1. the reaction Ru(cymene)(chd)* → Ru(cyclo[C(CH(CH3)2)CHCHC(CH2)CHCH])(chd)* + H* on Ru(0001) precovered with 5.0 H per nm², 1.59 nm² cell, chd: 1,3-cyclohexadiene, cymene: p-cymene: RPBE//rev-vdW-DF2 (remark: the search may have missed a lower arrangement of the layer) transition-state destabilization relative to the clean surface, both energies referenced to the gas (positive = less stable) 0.13 eV
2. the reaction Mo((CH3)3CN)2(N(CH3)2)2* → Mo(CH3C(CH2)(CH3)N)((CH3)3CN)(N(CH3)2)2* + H* on Mo(321) precovered with 5.4 Al per nm², 1.67 nm² cell: optB88-vdW//rev-vdW-DF2 (remark: the same calculation in rev-vdW-DF2 missed its lab check on clean surfaces' barriers; the clean surface was searched harder than the layer) transition-state destabilization relative to the clean surface, both energies referenced to the gas (positive = less stable) 1.80 eV
3. reaction Rh(cod)(Cp)* → Rh(cyclo[CH2CH2CHCHCH2CHCHCH])(Cp)* + H* on Rh(111) precovered with 5.7 NH per nm², 1.57 nm² cell, cod: 1,5-cyclooctadiene: RPBE//rev-vdW-DF2 (remark: it binds differently on the clean surface) transition-state destabilization relative to the clean surface, both energies referenced to the gas (positive = less stable) 1.10 eV
4. the reaction Ir(acac)3* → Ir(CH3C(O)CC(CH3)O)(acac)2* + H* on Ir(111) precovered with 5.0 O per nm², 1.61 nm² cell, acac: acetylacetonate: RPBE//rev-vdW-DF2 transition-state destabilization relative to the clean surface, both energies referenced to the gas (positive = less stable) 1.06 eV